DFT results

When Ag(111) + 27.8 H/nm² (adsorbed on the bare surface) (0.86 nm² supercell) is calculated with r2SCAN+rVV10 (remark: a rebuilt layer, which a real surface needn't reach; from a provisional projection), the mean ICOHP of the intact back bonds to Ag before the modification (surface Ag bonded to 3 H of the added atoms) is -0.61 eV and the mean ICOHP of the intact back bonds to Ag after the modification (surface Ag bonded to 3 H of the added atoms) is -0.53 eV.